PBEsol on HSE06 geometries predicts that Ca replacing Hf adjacent to N replacing O in monoclinic HfO₂ (charge state +1, S = 1, O site with 3 Hf neighbors at 2.08 Å on average, approximate C1 symmetry) has a total calcium spin population of 0.03 electrons, a total hafnium spin population of 0.06 electrons, a total nitrogen spin population of 1.22 electrons and a total oxygen spin population of 0.69 electrons.